DFT results

We ran r2SCAN+U+rVV10 on Mn2Na3Cl8 (space group C2/m, no. 12) and found that its per-atom electron population of the occupied Mn(3d) states is 5.1, its Mn 3d-band center vs. E_F (occupied states) is -3.64 eV, its per-atom electron population of the occupied Cl(3p) states is 5.6 and its Cl 3p-band center vs. E_F (occupied states) is -2.32 eV.
When Ba24Sr5 (space group Cm) is calculated with r2SCAN, the smallest barium–barium separation d_min is 4.01 Å and the Ba–Sr nearest-neighbor distance is 4.28 Å.
We ran r2SCAN on CaMgSiO4 (space group Pnma) and found that its hole eff. mass (a direction) is 1.6 m₀, its hole mass along the b-axis is 3.7 m₀ and its hole effective mass along c is 9.6 m₀.
When ZnAl2S4 (space group I-42m) is calculated with r2SCAN, the ab-plane hole mass is 0.82 m₀ and the hole effective mass along c is 2.8 m₀.
We ran r2SCAN on RuSrRa2O6 (space group Fm-3m, no. 225) and found that its Ru-projected spin moment magnitude from a calculation with spin-orbit coupling is 1.06 μ_B.
We ran r2SCAN on IrCr4V5 (space group P4/mmm, no. 123) and found that its mean atomic volume is 12.8 Å^3/atom.
When Al3IrY3Ge2 (space group P-62m, no. 189) is calculated with r2SCAN, the Drude plasma frequency is 2.78 eV, the rms Fermi velocity ⟨v_F²⟩^(1/2) is 4.94 ×10⁵ m/s, the ρ_0λ product is 32.4 ×10⁻¹⁶ Ω m², the minimum unscreened plasma frequency is 2.56 eV, the maximum plasma frequency is 3.18 eV and the ρλ product along the best axis is 22.5 ×10⁻¹⁶ Ω m².
We ran r2SCAN on BiCu4Sr (space group F-43m, no. 216) and found that its per-atom electron population of the occupied Cu(3d) states is 9.8, its Cu 3d-band center vs. E_F (occupied states) is -3.07 eV, its per-atom electron population of the occupied Bi(6s) states is 1.9, its Bi 6s-band center vs. E_F (occupied states) is -11.31 eV, its per-atom electron population of the occupied Bi(6p) states is 4.0 and its Bi 6p-band center vs. E_F (occupied states) is -3.34 eV.